Calculated properties

With hybrid DFT (HSE06), we obtain for hexagonal YNi3Cu2 (P6/mmm) (ε_biax = +0.75% in the (0001) plane) a computed VBM–CBM gap of 0.00 eV.